Simulation summary

CaMgTl2 (Fm-3m) by r2SCAN meta-GGA => ⟨q_Bader⟩(Ca) 1.33 e, ⟨q_Bader⟩(Mg) 1.34 e, ⟨q_Bader⟩(Tl) -1.34 e
tetragonal Ta₄NbW (No. 123) by r2SCAN meta-GGA => electronic density of states N(E_F) with SO coupling 1.06 per eV per atom, cohesive energy including spin-orbit coupling 7.37 eV/atom